DFT results

* amorphous InGaZnO4, O atom (bonded to 2 Ga and 2 Zn; 3.32 Å from the defect) at interstitial H (charge +1; as a hydroxyl; nearest metals Ga at 2.4 Å, In at 2.6 Å, Ga at 2.8 Å, Ga at 2.9 Å and Zn at 3.0 Å): r2SCAN meta-GGA (remark: not checked against measurements; a learned potential made the glass; includes a lasting rearrangement of the glass; without the cell's charged background, about 0.2 eV higher per unit of positive charge; with the core hole its sign may differ) initial-state ΔBE(O 1s) vs. the O mean in the defect-free film 0.66 eV, O 1s BE shift (initial state only, same atom, defective minus pristine) 0.72 eV
* amorphous In-Ga-Zn oxide (In:Ga:Zn = 1:1:2), O atom (bonded to 1 In, 1 Ga and 2 Zn; 3.13 Å from the defect) at interstitial H (charge +1; as a hydroxyl; nearest metals Zn at 2.3 Å, Ga at 2.4 Å, Ga at 2.7 Å, Zn at 2.9 Å and Zn at 3.1 Å): r2SCAN meta-GGA (remark: not checked against measurements; a learned potential made the glass; includes a lasting rearrangement of the glass; without the cell's charged background, about 0.2 eV higher per unit of positive charge; with the core hole its sign may differ) initial-state ΔBE(O 1s) vs. the O mean in the defect-free film -0.38 eV, O 1s BE shift (initial state only, same atom, defective minus pristine) 0.33 eV
* amorphous In-Ga-Zn oxide (In:Ga:Zn = 3:1:1), O atom (bonded to 2 In and 2 Zn; 2.62 Å from the defect) at interstitial H (charge +1; as a hydroxyl; nearest metals In at 2.6 Å, Zn at 2.7 Å, In at 2.7 Å, Ga at 2.7 Å and In at 2.8 Å): r2SCAN meta-GGA (remark: not checked against measurements; a learned potential made the glass; without the cell's charged background, about 0.2 eV higher per unit of positive charge; with the core hole its sign may differ) initial-state ΔBE(O 1s) vs. the O mean in the defect-free film 0.55 eV, O 1s BE shift (initial state only, same atom, defective minus pristine) 0.01 eV
* amorphous Ga2O3, O atom (bonded to 3 Ga; 1.85 Å from the defect) at an O vacancy (charge +2; the missing O was bonded to 3 Ga; nearest metals Ga at 1.8 Å, Ga at 2.2 Å, Ga at 2.4 Å, Ga at 2.4 Å and Ga at 3.2 Å): r2SCAN meta-GGA (remark: not checked against measurements; a learned potential made the glass; includes a lasting rearrangement of the glass; without the cell's charged background, about 0.2 eV higher per unit of positive charge; with the core hole its sign may differ) initial-state ΔBE(O 1s) vs. the O mean in the defect-free film 0.25 eV, O 1s BE shift (initial state only, same atom, defective minus pristine) 0.22 eV
* amorphous 2:2:1 indium-gallium-zinc oxide, O atom (bonded to 1 In, 1 Ga and 1 Zn; 2.84 Å from the defect) at interstitial H (charge +1; as a hydroxyl; nearest metals Ga at 2.4 Å, In at 2.5 Å, Ga at 2.7 Å, Ga at 2.8 Å and In at 3.2 Å): r2SCAN meta-GGA (remark: not checked against measurements; a learned potential made the glass; without the cell's charged background, about 0.2 eV higher per unit of positive charge; with the core hole its sign may differ) initial-state ΔBE(O 1s) vs. the O mean in the defect-free film -0.09 eV, O 1s BE shift (initial state only, same atom, defective minus pristine) 0.03 eV
* amorphous In-Ga-Zn oxide (In:Ga:Zn = 4:2:3), O atom (bonded to 1 In and 3 Zn; 3.53 Å from the defect) at interstitial H (charge -1; as a hydroxyl; nearest metals In at 2.6 Å, In at 2.7 Å, In at 2.8 Å, In at 2.8 Å and Zn at 3.1 Å): r2SCAN meta-GGA (remark: not checked against measurements; a learned potential made the glass; it may ionize in a larger cell; metals trap two of the electrons, and in HSE06 such forms are almost never as stable as charge +1; includes a lasting rearrangement of the glass; without the cell's charged background, about 0.2 eV higher per unit of positive charge; with the core hole its sign may differ) initial-state ΔBE(O 1s) vs. the O mean in the defect-free film -0.31 eV, O 1s BE shift (initial state only, same atom, defective minus pristine) -0.83 eV
* amorphous 4:1:1 indium-gallium-zinc oxide, O atom (bonded to 3 In; 3.61 Å from the defect) at an O vacancy holding one H (charge +1; as H on metal; the missing O was bonded to 4 In; nearest metals In at 2.0 Å, In at 2.1 Å, In at 2.2 Å, In at 2.8 Å and In at 3.7 Å): r2SCAN meta-GGA (remark: not checked against measurements; a learned potential made the glass; without the cell's charged background, about 0.2 eV higher per unit of positive charge; with the core hole its sign may differ) initial-state ΔBE(O 1s) vs. the O mean in the defect-free film -0.16 eV, O 1s BE shift (initial state only, same atom, defective minus pristine) 0.04 eV
* a-InZnO (In:Zn = 1:1), O atom (bonded to 1 In and 3 Zn; 2.71 Å from the defect) at interstitial H (charge -1; as H on metal; nearest metals Zn at 1.8 Å, In at 1.9 Å, Zn at 2.0 Å, Zn at 3.0 Å and In at 3.1 Å): r2SCAN meta-GGA (remark: not checked against measurements; a learned potential made the glass; it may ionize in a larger cell; usually not the lowest form at this charge; without the cell's charged background, about 0.2 eV higher per unit of positive charge; with the core hole its sign may differ) initial-state ΔBE(O 1s) vs. the O mean in the defect-free film -0.18 eV, O 1s BE shift (initial state only, same atom, defective minus pristine) -0.22 eV